Computed values

monolayer HfSe2 on a polar monolayer of α-In2Se3-type Al2Se3, 1×1 on 1×1 cells, the polar layer strained to fit, the polar layer's dipole away from HfSe2, which lies on its sixfold side by rev-vdW-DF2 (remark: not checked against measurements) -> E_VBM(HfSe₂) − E_vac(below the polar layer) -3.883 eV, ΔE_C (HfSe₂ − polar layer) -0.268 eV, lowest conduction-band energy of HfSe₂ referred to the vacuum on the polar-layer side of the heterostructure -3.418 eV